Computed values

Ga5As4Sb (010) [Cm], 6.1 Å film | HSE06@PBE | calculated E_g: 0.70 eV
ScGeSbTe4 [R3m], Sn substituting for Sb, 1 in 4 | DFT-r2SCAN | average DOS within approximately ±0.4 eV of the Fermi level: 0.113 states/eV per atom
MoO3-II [P21/m], N substituting for O (site 2 of 3), 1 in 24 | DFT-r2SCAN (remark: doubtful: it includes the strain energy of another functional's geometry) | energy of substitution: 4.54 eV
Fe3Co [P4/mmm] | DFT-PBE | magnetic moment per atom: 2.26 Bohr magnetons per atom [observed: Fe3Co (phase not stated): saturation moment per atom = 2.5 μB (approximate peak value of Fe-Co alloys near this composition)]
Ti4CN3 [Pmmm], neutral carbon antisite on the nitrogen site (C_N) (site 1 of 2), 32-atom cell, from the pure elements | PET-OMAD-S (machine-learned potential) | defect formation energy: 1.87 eV
NaKTe (001) [Pnma], 18.8 Å film | BLYP | valence band maximum below the vacuum level: 2.98 eV
Si2GeC [P-4m2] | GFN1-xTB (tight binding) | compression modulus: 125 GPa
Hg2SO4 [P2/c] | r²SCAN+D3(BJ) | CBM effective mass: 0.38 m_e
diamond-cubic Ge [Fd-3m], (001) surface, 14.4 Å film, hydrogen-capped | rSCAN | electron affinity χ: 3.86 eV
GaBN2 [P3m1] | HSE06@PBE | calculated lowest direct band-gap energy E_dir: 4.812 eV
β-Ga2Se3 [Cc], (010) surface, 11.7 Å film | DFT-PBEsol | electron affinity χ: 4.13 eV
sinoite (Si2N2O), (110)-oriented surface, 18.8 Å film | DFT-PBEsol | surface energy per unit area: 1.93 J m⁻²
TaNiSi [F-43m], neutral Ta vacancy, 24-atom cell | DFT-PBEsol | average outward displacement of the defect's nearest neighbors: 0.040 Å | maximum change in position of a host atom: 0.085 Å
B1 HfC (001), 13.9 Å film | RPBE | electron work function: 3.71 eV [observed: HfC (Fm-3m): work function = 3.47 eV (298 K)]
CdHgSTe [P3m1] | r²SCAN+D3(BJ) (remark: doubtful: it includes the strain energy of another functional's geometry) | formation enthalpy: -0.36 eV per atom
SnGeSb4Te8 [P-1], neutral Sb-on-Te antisite (site 1 of 4), 28-atom cell | DFT-PBE | average DOS within approximately ±0.4 eV of the Fermi level: 0.423 states/eV per atom
InTlLa2Li4 [R-3m] | DFT-PBEsol | average DOS within approximately ±0.4 eV of the Fermi level: 0.366 states/eV per atom
MoCrN2 [Pmm2] | PET-OMat-S (machine-learned potential) | cell volume per atom: 9.2 Å^3/atom
Co4NbTi [F-43m], neutral cobalt antisite on the titanium site (Co_Ti), 24-atom cell | DFT-PBE | average DOS within approximately ±0.4 eV of the Fermi level: 1.509 states/eV per atom | spin polarisation near the Fermi level: -21.31 % | maximum local spin moment: 1.190 Bohr magnetons
MgSnO2 (010) [P21/m], 7.0 Å film | DFT-r2SCAN | electron affinity χ: 2.69 eV
K4Na2Al2As3P [Cm] | DFT-PBE | average bond length from As to its 2 closest atoms: 2.561 Å | average bond length from P to its 2 closest atoms: 2.445 Å
Heusler AlCo2V (110), 6.0 Å film | WC | magnetic moment per atom: 0.02 Bohr magnetons per atom
Pt [I4/mmm], neutral H interstitial, under -1% of biaxial strain in the (001) plane, 27-atom cell, from the pure elements | DFT-PBE (remark: doubtful) | defect formation energy: 0.66 eV
KInS2 [R-3m], (11-20) surface, 7.8 Å film | r²SCAN+rVV10 | electron affinity χ: 2.56 eV
Hg4RbAs3 [P4/mmm], selenium replacing arsenic (Se_As) (1-fold site), 8.33% Se | DFT-PBE | a-axis lattice constant: 5.345 Å | c-axis lattice parameter: 8.040 Å | mean shortest interatomic distance from the doping site: 2.439 Å | atomic volume change ΔΩ/Ω_0: 3.727 %
Li4NF [I41/a], neutral N vacancy, 24-atom cell, from the pure elements | DFT-PBEsol | defect formation energy: 3.78 eV
MoCaBa2O6 [I4/m] | HSE06+D3(BJ)-ATM | calculated largest eigenvalue gap in the neighborhood of the Fermi level: 3.538 eV | calculated HOMO-LUMO gap: 3.538 eV
antifluorite Li2S [Fm-3m] | DFT-r2SCAN | a-axis lattice constant: 5.691 Å [observed: a = 5.7 Å (fluorite)]
Zn5Mg2O7 [R3m], neutral zinc-site vacancy (V_Zn) (site 3 of 5), 42-atom cell, from the pure elements | PET-OMat-S (machine-learned potential) | defect formation energy: 5.25 eV
NaSbSeTe (11-20) [R3m], 8.4 Å film | DFT-PBEsol | mean nearest-neighbor separation: 2.734 Å | slab thickness d between the centres of the outermost atoms: 6.532 Å | shortest nearest-neighbor distance: 2.590 Å
Al2SrBaAs2 [Pm], neutral strontium-site vacancy (V_Sr), 24-atom cell, from the pure elements | PET-MAD-S 1.6 (machine-learned potential) | defect formation energy: 2.69 eV
GaBP2 (11-20) [R3m], 7.0 Å film | DFT (LDA) | mean nearest-neighbor separation: 2.020 Å | slab thickness d between the centres of the outermost atoms: 6.169 Å | shortest nearest-neighbor distance: 1.913 Å